{"formula": "zinc-blende SiGe", "sg": "F-43m", "case": "interstitial F next to interstitial H, an ordered alloy, in its lowest form at each charge", "xc": "HSE06", "remark": "not checked against measurements", "ΔEf (q = 0) at a hydrostatic volume change ΔV/V0 = -1.5% [meV]": 141, "ΔEf (q = 0) at a hydrostatic volume change ΔV/V0 = +1.5% [meV]": -136, "change in defect formation energy at -2% biaxial strain in the (001) plane, most favorable orientation, charge state 0 [meV]": 246, "change in defect formation energy at +2% biaxial strain in the (001) plane, most favorable orientation, charge state 0 [meV]": -231, "ΔE_form (-1% strain, uniaxial stress ∥ [110], q = 0, most stable orientation) [meV]": 47, "ΔE_form (+1% strain, uniaxial stress ∥ [110], q = 0, most stable orientation) [meV]": -68}
{"formula": "bixbyite In2O3", "case": "O self-interstitial, ground-state configuration in each charge state", "xc": "HSE06", "remark": "not checked against measurements", "ΔEf (q = 0) at a hydrostatic volume change ΔV/V0 = -1.5% [meV]": 134, "ΔEf (q = 0) at a hydrostatic volume change ΔV/V0 = +1.5% [meV]": -130, "change in defect formation energy at -2% biaxial strain in the (001) plane, most favorable orientation, charge state 0 [meV]": 127, "change in defect formation energy at +2% biaxial strain in the (001) plane, most favorable orientation, charge state 0 [meV]": -211, "ΔE_form (-1% strain, uniaxial stress ∥ [110], q = 0, most stable orientation) [meV]": 8, "ΔE_form (+1% strain, uniaxial stress ∥ [110], q = 0, most stable orientation) [meV]": -63}
{"formula": "wurtzite GaN", "sg": "P63mc", "case": "pair made of a vacancy on the N sublattice and a Ge-on-Ga substitution, ground-state configuration in each charge state", "xc": "HSE06", "remark": "not checked against measurements", "ΔEf (q = +1, EF = E_VBM) at a hydrostatic volume change ΔV/V0 = -1.5% [meV]": -19, "ΔEf (q = +1, EF = E_VBM) at a hydrostatic volume change ΔV/V0 = +1.5% [meV]": 5, "change in defect formation energy at -2% biaxial strain in the (001) plane for charge state +1, with the Fermi level at the VBM [meV]": -267, "change in defect formation energy at +2% biaxial strain in the (001) plane for charge state +1, with the Fermi level at the VBM [meV]": 268, "formation enthalpy change of the defect in charge state +1 with uniaxial loading along [100] to -1% strain, preferred orientation, Fermi energy at the valence-band edge [meV]": -2, "formation enthalpy change of the defect in charge state +1 with uniaxial loading along [100] to +1% strain, preferred orientation, Fermi energy at the valence-band edge [meV]": 65}
{"formula": "fcc Ir", "sg": "Fm-3m", "case": "substitutional Zn dopant", "xc": "PBEsol", "remark": "this method missed its lab check", "formation energy relative to the unstrained crystal at -1.5% hydrostatic volume strain [meV]": -26, "formation energy relative to the unstrained crystal at +1.5% hydrostatic volume strain [meV]": 17, "strain-induced change in formation energy, (111) biaxial strain of -2% [meV]": -94, "strain-induced change in formation energy, (111) biaxial strain of +2% [meV]": -3, "ΔEf at -1% strain under uniaxial stress along [100] [meV]": -11, "ΔEf at +1% strain under uniaxial stress along [100] [meV]": 2}
{"formula": "rock-salt ZrN", "sg": "Fm-3m", "case": "Ru-on-Zr substitution", "xc": "PBEsol", "remark": "not checked against measurements", "formation energy relative to the unstrained crystal at -1.5% hydrostatic volume strain [meV]": -105, "formation energy relative to the unstrained crystal at +1.5% hydrostatic volume strain [meV]": 99, "strain-induced change in formation energy, (001) biaxial strain of -2% [meV]": -260, "strain-induced change in formation energy, (001) biaxial strain of +2% [meV]": 185, "ΔEf at -1% strain under uniaxial stress along [100] [meV]": -51, "ΔEf at +1% strain under uniaxial stress along [100] [meV]": 41}
{"formula": "InGaZnO4", "sg": "P2/m", "case": "W on In's site, with its cations ordered, in its lowest form at each charge", "xc": "HSE06", "remark": "a doubtful state; not checked against measurements", "ΔEf (q = +3, EF = E_VBM) at a hydrostatic volume change ΔV/V0 = -1.5% [meV]": 170, "ΔEf (q = +3, EF = E_VBM) at a hydrostatic volume change ΔV/V0 = +1.5% [meV]": -186, "change in defect formation energy at -2% biaxial strain in the (001) plane for charge state +3, with the Fermi level at the VBM [meV]": -624, "change in defect formation energy at +2% biaxial strain in the (001) plane for charge state +3, with the Fermi level at the VBM [meV]": 446, "change in defect formation energy at -1% strain under uniaxial stress along [100], charge state +3, Fermi level at the VBM [meV]": -22, "change in defect formation energy at +1% strain under uniaxial stress along [100], charge state +3, Fermi level at the VBM [meV]": 8}
{"formula": "4H-SiC", "sg": "P63mc", "case": "pair made of a F-on-C substitution and a C-on-Si antisite defect, ground-state configuration in each charge state", "xc": "HSE06", "remark": "not checked against measurements", "ΔEf (q = +1, EF = E_VBM) at a hydrostatic volume change ΔV/V0 = -1.5% [meV]": -64, "ΔEf (q = +1, EF = E_VBM) at a hydrostatic volume change ΔV/V0 = +1.5% [meV]": 56, "change in defect formation energy at +2% biaxial strain in the (001) plane for charge state +1, with the Fermi level at the VBM [meV]": 35, "formation enthalpy change of the defect in charge state +1 with uniaxial loading along [100] to -1% strain, preferred orientation, Fermi energy at the valence-band edge [meV]": -5, "formation enthalpy change of the defect in charge state +1 with uniaxial loading along [100] to +1% strain, preferred orientation, Fermi energy at the valence-band edge [meV]": 5}
{"formula": "monoclinic ZrO2", "case": "pair made of a vacancy on the O sublattice and a vacancy on the O sublattice, ground-state configuration in each charge state", "xc": "HSE06", "remark": "the supercell may bias an open shell's anisotropy; not checked against measurements", "ΔEf (q = +1, EF = E_VBM) at a hydrostatic volume change ΔV/V0 = -1.5% [meV]": -54, "ΔEf (q = +1, EF = E_VBM) at a hydrostatic volume change ΔV/V0 = +1.5% [meV]": 28, "change in defect formation energy at -2% biaxial strain in the (001) plane for charge state +1, with the Fermi level at the VBM [meV]": -190, "change in defect formation energy at +2% biaxial strain in the (001) plane for charge state +1, with the Fermi level at the VBM [meV]": 10, "change in defect formation energy at -1% strain under uniaxial stress along [100], charge state +1, Fermi level at the VBM [meV]": -39, "change in defect formation energy at +1% strain under uniaxial stress along [100], charge state +1, Fermi level at the VBM [meV]": 29}
{"formula": "c-Si", "case": "interstitial vanadium atom, ground-state configuration in each charge state", "xc": "HSE06", "ΔEf (q = +2, EF = E_VBM) at a hydrostatic volume change ΔV/V0 = -1.5% [meV]": 81, "ΔEf (q = +2, EF = E_VBM) at a hydrostatic volume change ΔV/V0 = +1.5% [meV]": -77, "change in defect formation energy at -2% biaxial strain in the (001) plane for charge state +2, with the Fermi level at the VBM [meV]": 327, "change in defect formation energy at +2% biaxial strain in the (001) plane for charge state +2, with the Fermi level at the VBM [meV]": 210, "change in defect formation energy at -1% strain under uniaxial stress along [110], charge state +2, Fermi level at the VBM [meV]": 178, "change in defect formation energy at +1% strain under uniaxial stress along [110], charge state +2, Fermi level at the VBM [meV]": 48}
{"formula": "CaF2-type CoSi2", "case": "Sb-on-Co substitution", "xc": "PBEsol", "remark": "not checked against measurements", "formation energy relative to the unstrained crystal at -1.5% hydrostatic volume strain [meV]": 382, "formation energy relative to the unstrained crystal at +1.5% hydrostatic volume strain [meV]": -372, "strain-induced change in formation energy, (001) biaxial strain of -2% [meV]": 390, "strain-induced change in formation energy, (001) biaxial strain of +2% [meV]": -412, "ΔEf at -1% strain under uniaxial stress along [100] [meV]": 58, "ΔEf at +1% strain under uniaxial stress along [100] [meV]": -62}
{"formula": "α-Al2O3", "sg": "R-3c", "case": "N on O's site next to interstitial H, in its lowest form at each charge", "xc": "HSE06", "remark": "the supercell may bias an open shell's anisotropy; not checked against measurements", "ΔEf (q = +1, EF = E_VBM) at a hydrostatic volume change ΔV/V0 = -1.5% [meV]": 113, "ΔEf (q = +1, EF = E_VBM) at a hydrostatic volume change ΔV/V0 = +1.5% [meV]": -112, "change in defect formation energy at -2% biaxial strain in the (001) plane for charge state +1, with the Fermi level at the VBM [meV]": 154, "change in defect formation energy at +2% biaxial strain in the (001) plane for charge state +1, with the Fermi level at the VBM [meV]": 29, "formation enthalpy change of the defect in charge state +1 with uniaxial loading along [100] to -1% strain, preferred orientation, Fermi energy at the valence-band edge [meV]": 17, "formation enthalpy change of the defect in charge state +1 with uniaxial loading along [100] to +1% strain, preferred orientation, Fermi energy at the valence-band edge [meV]": -12}
{"formula": "hexagonal La2O3", "sg": "P-3m1", "case": "Ge on La's site next to a vacancy of O, in its lowest form at each charge", "xc": "HSE06", "remark": "not checked against measurements", "ΔEf (q = -1, EF = E_VBM) at a hydrostatic volume change ΔV/V0 = -1.5% [meV]": 61, "ΔEf (q = -1, EF = E_VBM) at a hydrostatic volume change ΔV/V0 = +1.5% [meV]": -85, "change in defect formation energy at -2% biaxial strain in the (001) plane for charge state -1, with the Fermi level at the VBM [meV]": -37, "change in defect formation energy at +2% biaxial strain in the (001) plane for charge state -1, with the Fermi level at the VBM [meV]": -276, "formation enthalpy change of the defect in charge state -1 with uniaxial loading along [100] to -1% strain, preferred orientation, Fermi energy at the valence-band edge [meV]": -42, "formation enthalpy change of the defect in charge state -1 with uniaxial loading along [100] to +1% strain, preferred orientation, Fermi energy at the valence-band edge [meV]": -48}
{"formula": "cubic diamond (C)", "case": "pair made of a substitutional N dopant and a substitutional N dopant, ground-state configuration in each charge state", "xc": "HSE06", "ΔEf (q = +1, EF = E_VBM) at a hydrostatic volume change ΔV/V0 = -1.5% [meV]": 39, "ΔEf (q = +1, EF = E_VBM) at a hydrostatic volume change ΔV/V0 = +1.5% [meV]": -39, "ΔEf at -2% biaxial strain in the (001) plane, lowest-energy defect orientation, q = +1, EF = E_VBM [meV]": 219, "ΔEf at +2% biaxial strain in the (001) plane, lowest-energy defect orientation, q = +1, EF = E_VBM [meV]": 147, "formation enthalpy change of the defect in charge state +1 with uniaxial loading along [110] to -1% strain, preferred orientation, Fermi energy at the valence-band edge [meV]": -11, "formation enthalpy change of the defect in charge state +1 with uniaxial loading along [110] to +1% strain, preferred orientation, Fermi energy at the valence-band edge [meV]": -47}
{"formula": "BN", "sg": "F-43m", "case": "Zn on B's site, in its lowest form at each charge", "xc": "HSE06", "remark": "not checked against measurements", "ΔEf (q = 0) at a hydrostatic volume change ΔV/V0 = -1.5% [meV]": 366, "ΔEf (q = 0) at a hydrostatic volume change ΔV/V0 = +1.5% [meV]": -357, "change in defect formation energy at -2% biaxial strain in the (001) plane, most favorable orientation, charge state 0 [meV]": 683, "change in defect formation energy at +2% biaxial strain in the (001) plane, most favorable orientation, charge state 0 [meV]": -824, "ΔE_form (-1% strain, uniaxial stress ∥ [110], q = 0, most stable orientation) [meV]": 145, "ΔE_form (+1% strain, uniaxial stress ∥ [110], q = 0, most stable orientation) [meV]": -217}
{"formula": "monoclinic HfO2", "sg": "P21/c", "case": "Pd on Hf's site, in its lowest form at each charge", "xc": "HSE06", "remark": "not checked against measurements", "ΔEf (q = 0) at a hydrostatic volume change ΔV/V0 = -1.5% [meV]": -30, "ΔEf (q = 0) at a hydrostatic volume change ΔV/V0 = +1.5% [meV]": 37, "change in defect formation energy at -2% biaxial strain in the (001) plane for charge state 0 [meV]": -229, "change in defect formation energy at +2% biaxial strain in the (001) plane for charge state 0 [meV]": 175, "change in defect formation energy at -1% strain under uniaxial stress along [100], charge state 0 [meV]": 0, "change in defect formation energy at +1% strain under uniaxial stress along [100], charge state 0 [meV]": 2}
{"formula": "rutile GeO2", "sg": "P42/mnm", "case": "interstitial H atom, ground-state configuration in each charge state", "xc": "HSE06", "remark": "not checked against measurements", "ΔEf (q = +1, EF = E_VBM) at a hydrostatic volume change ΔV/V0 = -1.5% [meV]": 70, "ΔEf (q = +1, EF = E_VBM) at a hydrostatic volume change ΔV/V0 = +1.5% [meV]": -71, "change in defect formation energy at -2% biaxial strain in the (001) plane for charge state +1, with the Fermi level at the VBM [meV]": 126, "change in defect formation energy at +2% biaxial strain in the (001) plane for charge state +1, with the Fermi level at the VBM [meV]": -162, "formation enthalpy change of the defect in charge state +1 with uniaxial loading along [100] to -1% strain, preferred orientation, Fermi energy at the valence-band edge [meV]": -28, "formation enthalpy change of the defect in charge state +1 with uniaxial loading along [100] to +1% strain, preferred orientation, Fermi energy at the valence-band edge [meV]": -65}
{"formula": "cubic Y2O3", "case": "pair made of a F-on-O substitution and a F-on-O substitution, ground-state configuration in each charge state", "xc": "HSE06", "remark": "the pair may not be bound; not checked against measurements", "ΔEf (q = +2, EF = E_VBM) at a hydrostatic volume change ΔV/V0 = -1.5% [meV]": 40, "ΔEf (q = +2, EF = E_VBM) at a hydrostatic volume change ΔV/V0 = +1.5% [meV]": -44, "ΔEf at -2% biaxial strain in the (001) plane, lowest-energy defect orientation, q = +2, EF = E_VBM [meV]": 88, "ΔEf at +2% biaxial strain in the (001) plane, lowest-energy defect orientation, q = +2, EF = E_VBM [meV]": 15, "formation enthalpy change of the defect in charge state +2 with uniaxial loading along [110] to -1% strain, preferred orientation, Fermi energy at the valence-band edge [meV]": 10, "formation enthalpy change of the defect in charge state +2 with uniaxial loading along [110] to +1% strain, preferred orientation, Fermi energy at the valence-band edge [meV]": -7}
{"formula": "beta-Ga2O3", "sg": "C2/m", "case": "Zn on Ga's site, in its lowest form at each charge", "xc": "HSE06", "remark": "the supercell may bias an open shell's anisotropy; not checked against measurements", "ΔEf (q = 0) at a hydrostatic volume change ΔV/V0 = -1.5% [meV]": 62, "ΔEf (q = 0) at a hydrostatic volume change ΔV/V0 = +1.5% [meV]": -64, "change in defect formation energy at -2% biaxial strain in the (001) plane for charge state 0 [meV]": 108, "change in defect formation energy at -1% strain under uniaxial stress along [100], charge state 0 [meV]": 6, "change in defect formation energy at +1% strain under uniaxial stress along [100], charge state 0 [meV]": -5}
{"formula": "ordered Hf0.5Zr0.5O2", "sg": "Pc", "case": "La-on-Zr substitution, ordered alloy, lowest-energy configuration for each charge state", "xc": "HSE06", "remark": "not checked against measurements", "ΔEf (q = -1, EF = E_VBM) at a hydrostatic volume change ΔV/V0 = -1.5% [meV]": 287, "ΔEf (q = -1, EF = E_VBM) at a hydrostatic volume change ΔV/V0 = +1.5% [meV]": -272, "change in defect formation energy at -2% biaxial strain in the (001) plane for charge state -1, with the Fermi level at the VBM [meV]": 510, "change in defect formation energy at +2% biaxial strain in the (001) plane for charge state -1, with the Fermi level at the VBM [meV]": -464, "change in defect formation energy at -1% strain under uniaxial stress along [100], charge state -1, Fermi level at the VBM [meV]": 50, "change in defect formation energy at +1% strain under uniaxial stress along [100], charge state -1, Fermi level at the VBM [meV]": -47}
{"formula": "C54 TiSi2", "sg": "Fddd", "case": "N-on-Si substitution", "xc": "PBEsol", "remark": "not checked against measurements", "formation energy relative to the unstrained crystal at -1.5% hydrostatic volume strain [meV]": -90, "formation energy relative to the unstrained crystal at +1.5% hydrostatic volume strain [meV]": 80, "strain-induced change in formation energy, (001) biaxial strain of -2% [meV]": -184, "strain-induced change in formation energy, (001) biaxial strain of +2% [meV]": 78, "ΔEf at -1% strain under uniaxial stress along [100] [meV]": -26, "ΔEf at +1% strain under uniaxial stress along [100] [meV]": 12}
{"formula": "α-quartz SiO2", "case": "pair made of a vacancy on the O sublattice and a B-on-Si substitution, ground-state configuration in each charge state", "xc": "HSE06", "remark": "the supercell may bias an open shell's anisotropy; not checked against measurements", "ΔEf (q = 0) at a hydrostatic volume change ΔV/V0 = -1.5% [meV]": -29, "ΔEf (q = 0) at a hydrostatic volume change ΔV/V0 = +1.5% [meV]": 28, "change in defect formation energy at -2% biaxial strain in the (001) plane for charge state 0 [meV]": -93, "change in defect formation energy at +2% biaxial strain in the (001) plane for charge state 0 [meV]": 64, "ΔE_form (-1% strain, uniaxial stress ∥ [100], q = 0, most stable orientation) [meV]": -37, "ΔE_form (+1% strain, uniaxial stress ∥ [100], q = 0, most stable orientation) [meV]": -1}
{"formula": "periclase (MgO)", "case": "Zr-on-Mg substitution, ground-state configuration in each charge state", "xc": "HSE06", "remark": "the supercell may bias an open shell's anisotropy; not checked against measurements", "ΔEf (q = 0) at a hydrostatic volume change ΔV/V0 = -1.5% [meV]": 165, "ΔEf (q = 0) at a hydrostatic volume change ΔV/V0 = +1.5% [meV]": -158, "change in defect formation energy at -2% biaxial strain in the (001) plane, most favorable orientation, charge state 0 [meV]": 273, "change in defect formation energy at +2% biaxial strain in the (001) plane, most favorable orientation, charge state 0 [meV]": -286, "ΔE_form (-1% strain, uniaxial stress ∥ [110], q = 0, most stable orientation) [meV]": 57, "ΔE_form (+1% strain, uniaxial stress ∥ [110], q = 0, most stable orientation) [meV]": -82}
{"formula": "wurtzite AlN", "sg": "P63mc", "case": "pair made of an O-on-N substitution and a Ge-on-Al substitution, ground-state configuration in each charge state", "xc": "HSE06", "remark": "not checked against measurements", "ΔEf (q = 0) at a hydrostatic volume change ΔV/V0 = -1.5% [meV]": 109, "ΔEf (q = 0) at a hydrostatic volume change ΔV/V0 = +1.5% [meV]": -109, "change in defect formation energy at -2% biaxial strain in the (001) plane for charge state 0 [meV]": 189, "change in defect formation energy at +2% biaxial strain in the (001) plane for charge state 0 [meV]": -277, "ΔE_form (-1% strain, uniaxial stress ∥ [100], q = 0, most stable orientation) [meV]": -19, "ΔE_form (+1% strain, uniaxial stress ∥ [100], q = 0, most stable orientation) [meV]": -75}
{"formula": "wurtzite ZnO", "case": "As-on-O substitution, ground-state configuration in each charge state", "xc": "HSE06", "remark": "not checked against measurements", "ΔEf (q = +1, EF = E_VBM) at a hydrostatic volume change ΔV/V0 = -1.5% [meV]": 246, "ΔEf (q = +1, EF = E_VBM) at a hydrostatic volume change ΔV/V0 = +1.5% [meV]": -240, "change in defect formation energy at +2% biaxial strain in the (001) plane for charge state +1, with the Fermi level at the VBM [meV]": -439, "formation enthalpy change of the defect in charge state +1 with uniaxial loading along [100] to -1% strain, preferred orientation, Fermi energy at the valence-band edge [meV]": 49, "formation enthalpy change of the defect in charge state +1 with uniaxial loading along [100] to +1% strain, preferred orientation, Fermi energy at the valence-band edge [meV]": -69}
{"formula": "B2 RuAl", "case": "Ag-on-Ru substitution", "xc": "PBEsol", "remark": "not checked against measurements", "formation energy relative to the unstrained crystal at -1.5% hydrostatic volume strain [meV]": 68, "formation energy relative to the unstrained crystal at +1.5% hydrostatic volume strain [meV]": -69, "strain-induced change in formation energy, (001) biaxial strain of -2% [meV]": 100, "strain-induced change in formation energy, (001) biaxial strain of +2% [meV]": -87, "ΔEf at -1% strain under uniaxial stress along [100] [meV]": 17, "ΔEf at +1% strain under uniaxial stress along [100] [meV]": -16}
{"formula": "beta-Si3N4", "sg": "P63/m", "case": "Y on Si's site, in its lowest form at each charge", "xc": "HSE06", "remark": "the supercell may bias an open shell's anisotropy; not checked against measurements", "ΔEf (q = +1, EF = E_VBM) at a hydrostatic volume change ΔV/V0 = -1.5% [meV]": 184, "ΔEf (q = +1, EF = E_VBM) at a hydrostatic volume change ΔV/V0 = +1.5% [meV]": -204, "change in defect formation energy at -2% biaxial strain in the (001) plane for charge state +1, with the Fermi level at the VBM [meV]": 594, "change in defect formation energy at +2% biaxial strain in the (001) plane for charge state +1, with the Fermi level at the VBM [meV]": -770, "formation enthalpy change of the defect in charge state +1 with uniaxial loading along [100] to -1% strain, preferred orientation, Fermi energy at the valence-band edge [meV]": -79, "formation enthalpy change of the defect in charge state +1 with uniaxial loading along [100] to +1% strain, preferred orientation, Fermi energy at the valence-band edge [meV]": -262}
{"formula": "MnP-type NiSi", "sg": "Pnma", "case": "Ni-on-Si antisite defect", "xc": "PBEsol", "remark": "not checked against measurements", "formation energy relative to the unstrained crystal at -1.5% hydrostatic volume strain [meV]": -24, "formation energy relative to the unstrained crystal at +1.5% hydrostatic volume strain [meV]": 20, "strain-induced change in formation energy, (001) biaxial strain of -2% [meV]": -247, "strain-induced change in formation energy, (001) biaxial strain of +2% [meV]": 74, "ΔEf at -1% strain under uniaxial stress along [100] [meV]": -3, "ΔEf at +1% strain under uniaxial stress along [100] [meV]": -12}
{"formula": "Au", "sg": "Fm-3m", "case": "Cr on Au's site", "xc": "PBEsol", "remark": "this method missed its lab check", "formation energy relative to the unstrained crystal at -1.5% hydrostatic volume strain [meV]": -38, "formation energy relative to the unstrained crystal at +1.5% hydrostatic volume strain [meV]": 34, "strain-induced change in formation energy, (111) biaxial strain of -2% [meV]": -42, "strain-induced change in formation energy, (111) biaxial strain of +2% [meV]": 24, "ΔEf at -1% strain under uniaxial stress along [100] [meV]": -2, "ΔEf at +1% strain under uniaxial stress along [100] [meV]": 1}
{"formula": "theta-TaN", "case": "Zn-on-Ta substitution", "xc": "PBEsol", "remark": "not checked against measurements", "formation energy relative to the unstrained crystal at -1.5% hydrostatic volume strain [meV]": -20, "formation energy relative to the unstrained crystal at +1.5% hydrostatic volume strain [meV]": 9, "strain-induced change in formation energy, (001) biaxial strain of -2% [meV]": 32, "strain-induced change in formation energy, (001) biaxial strain of +2% [meV]": -149, "ΔEf at -1% strain under uniaxial stress along [100] [meV]": 19, "ΔEf at +1% strain under uniaxial stress along [100] [meV]": -14}